AsSe2 [C2/m] by GLLB-SC -> calculated minimum direct band gap 1.727 eV
CaYZn2Ga2 [P-3m1], -1% biaxial strain in the (0001) plane by PET-MAD-S 1.6 (machine-learned potential) -> V/N 21 Å³/atom
MnGeO3 [R32] by r2SCAN meta-GGA (remark: not the ground state) -> modulus of rigidity (Hill average) 74.64 GPa, VRH-averaged elastic modulus E 198.9 GPa, elastic constant C11 313.2 GPa, elastic constant C12 179.1 GPa, elastic constant C13 120.1 GPa, elastic constant C33 320.8 GPa
Zn2SSe [P3m1] by DFT (PBEsol) -> calculated minimum direct band gap 1.461 eV
Ca4Ag3Ge [R-3m], -1.6% uniaxial strain along [11-20] by SevenNet-l3i5 (machine-learned potential) -> total energy per atom referenced to zero strain 1.022 meV per atom, uniaxial stress σ (positive in tension) -0.805 GPa
NbAs2 (niobium diarsenide) [C2/m], +2.4% biaxial strain in the (001) plane, other dimensions held by HSE06 hybrid DFT -> total energy per atom referenced to zero strain 21.91 meV per atom, average of the two in-plane principal stresses (tension taken as positive) 7.883 GPa
Rh2CoAl3 [P4/mmm] by OFR2 -> DOS near E_F (about ±0.2 eV) 0.256 states/eV per atom, electron spin polarization in an energy window around E_F 36.74 %, largest atomic spin magnetic moment 0.488 μB
Hg2SnS2Te [P3m1] by SCAN (remark: doubtful: it includes the strain energy of another functional's geometry) -> formation enthalpy -0.1 eV per atom